## HF adsorbed on Al-terminated Al3Ti(110) precovered with 15.0 F per nm², lateral cell area: 1.4 nm²
rev-vdW-DF2 results
remark: the surface itself rearranges; the layer rearranges into a lower form than its reference; may include a further rebuilding of the surface
d(F–H) in the adsorbate: 0.94 angstrom